Computed values

crystal & symmetry & case & method & remark & density of states within about 0.2 eV of the Fermi level [states/eV per atom] \\
\hline
Ni-Cu-Al compound NiCuAl$_2$ & No. 8 & (010) surface, 7.3 Å thin film & r2SCAN & doubtful & 0.393 \\